Simulation summary

- Hf2ZrGa3Al6 (space group Fmmm), at 6 GPa: PBEsol calculated band gap 0.00 eV
- Ag3CuGe2S4Te2 (space group P1, No. 1): SG4 (remark: doubtful: the gap is so narrow that the bands may be crossed or inverted) calculated band gap 0.13 eV
- HfRb2Cl6 (space group R-3, No. 148): DD-r2SCANH calculated band gap 7.37 eV
- Ga2CuS3Br (space group Cm, No. 8): DD-PBE0 calculated band gap 2.27 eV